Computed values

| Compound | Case | Method | Remark | Thermochemical threshold at 0 K [eV] |
|---|---|---|---|---|
| gas-phase electron-impact dissociative ionization TeCl(NiPr2) + e⁻ → Cl⁺ + Te(NiPr2) + 2e⁻ | - | ωB97M-V//ωB97X-D3(BJ) | not checked against measurements | 15.73 |
| gas-phase dissociative ionization e⁻ + Pt(NH2)(acac) → Pt(acac)⁺ + NH2 + 2 e⁻ | acac: acetylacetonato | ωB97M-V//ωB97X-D3(BJ) | not checked against measurements | 10.56 |
| the gas-phase dissociative ionization e⁻ + GaMe3(thf) → GaMe3 + THF⁺ + 2 e⁻ | thf: tetrahydrofuran | r²SCAN-D4//ωB97X-D3(BJ) | not checked against measurements | 9.55 |
| gas-phase ion-pair formation e⁻ + WCl4(OiPr)2 → WCl4(OiPr)⁻ + OiPr⁺ (rearranged) + e⁻ | - | PBE0-D3(BJ)//ωB97X-D3(BJ) | not checked against measurements | 5.89 |
| the gas-phase dissociative ionization e⁻ + As(NEtMe)2(OH) → As(NEtMe)(OH)⁺ + NEtMe + 2 e⁻ | - | PBE0-D3(BJ)//ωB97X-D3(BJ) | not checked against measurements | 8.65 |
| the gas-phase dissociative electron attachment e⁻ + (SiCl3)2O → SiCl3OSiCl2⁻ + Cl | parent molecule: hexachlorodisiloxane | CCSD(T)//ωB97X-D3(BJ) | not checked against measurements | 1.78 |
| the gas-phase dissociative ionization e⁻ + NbF4(OiPr) → NbF4 + OiPr⁺ (rearranged) + 2 e⁻ | - | ωB97M-V//ωB97X-D3(BJ) | not checked against measurements | 9.52 |
| the gas-phase dissociative electron attachment e⁻ + Y(NMe2)2(OH) → Y(NMe2)(OH) + NMe2⁻ | - | CCSD(T)//ωB97X-D3(BJ) | not checked against measurements | 3.06 |
| gas-phase ion-pair formation e⁻ + RhCp(C2H4) → Rh(C2H4)⁺ + Cp⁻ + e⁻ | - | CCSD(T)//ωB97X-D3(BJ) | not checked against measurements; some of this molecule's thresholds have a large triples correction | 8.91 |
| the gas-phase dissociative ionization e⁻ + SeH(hmds) → Se(hmds) + H⁺ + 2 e⁻ | hmds: bis(trimethylsilyl)amido | PBE0-D3(BJ)//ωB97X-D3(BJ) | not checked against measurements | 16.36 |
| gas-phase ion-pair formation e⁻ + W(CO)4(py) → W(CO)3(py)⁻ + CO⁺ + e⁻ | py: pyridine | B2GP-PLYP-D3(BJ)//ωB97X-D3(BJ) | not checked against measurements | 14.27 |
| the gas-phase dissociative electron attachment e⁻ + MgCp(CF3) → Mg(CF3)⁻ + Cp | - | ωB97M-V//ωB97X-D3(BJ) | not checked against measurements | 2.06 |
| gas-phase dissociative ionization e⁻ + ZrCl3(dmae) → ZrCl3 + dmae⁺ (rearranged) + 2 e⁻ | dmae: 2-dimethylaminoethoxo | PBE0-D3(BJ)//ωB97X-D3(BJ) | not checked against measurements | 10.22 |
| the gas-phase dissociative ionization e⁻ + ZnEt(SMe) → ZnEt + SMe⁺ (rearranged) + 2 e⁻ | - | ωB97M-V//ωB97X-D3(BJ) | not checked against measurements | 11.19 |
| gas-phase dissociative ionization e⁻ + ZrCl4(NCMe) → ZrCl3(NCMe)⁺ + Cl + 2 e⁻ | NCMe: acetonitrile | CCSD(T)//ωB97X-D3(BJ) | not checked against measurements | 10.59 |
| the gas-phase dissociative electron attachment e⁻ + HfF4(OH2) → HfF3(OH2)⁻ (as loosely held pieces) + F | - | CCSD(T)//ωB97X-D3(BJ) | not checked against measurements | 6.05 |
| dissociative ionization of gas-phase BCl2(NC4H8) by electron impact to give BCl(NC4H8)⁺ + Cl + 2e⁻ | ligand: pyrrolidino | PBE0-D3(BJ)//ωB97X-D3(BJ) | not checked against measurements | 11.41 |
| the gas-phase dissociative electron attachment e⁻ + SeMe(NiPr2) → Se(NiPr2)⁻ + CH3 | - | ωB97M-V//ωB97X-D3(BJ) | not checked against measurements | 0.83 |
| the gas-phase dissociative ionization e⁻ + Mo(CO)5(SMe2) → Mo(CO)5 + Me2S⁺ + 2 e⁻ | - | ωB97M-V//ωB97X-D3(BJ) | not checked against measurements | 9.89 |
| gas-phase dissociative electron attachment e⁻ + SbH2(OtBu) → SbH2 + OtBu⁻ | - | PBE0-D3(BJ)//ωB97X-D3(BJ) | not checked against measurements | 0.92 |
| gas-phase dissociative electron attachment e⁻ + YCl2(NEt2) → YCl2 + NEt2⁻ | - | r²SCAN-D4//ωB97X-D3(BJ) | not checked against measurements | 3.02 |
| gas-phase dissociative ionization e⁻ + S(OtBu)2 → S(OtBu) + OtBu⁺ (rearranged) + 2 e⁻ | - | PBE0-D3(BJ)//ωB97X-D3(BJ) | not checked against measurements | 8.54 |
| gas-phase dissociative electron attachment e⁻ + Mg(SiMe3)2 → Mg(SiMe3) + SiMe3⁻ | - | r²SCAN-D4//ωB97X-D3(BJ) | not checked against measurements | 1.37 |
| the gas-phase ion-pair formation e⁻ + Pt(CO)3(py) → Pt(CO)2(py)⁻ (as loosely held pieces) + CO⁺ + e⁻ | py: pyridine | PBE0-D3(BJ)//ωB97X-D3(BJ) | not checked against measurements | 13.97 |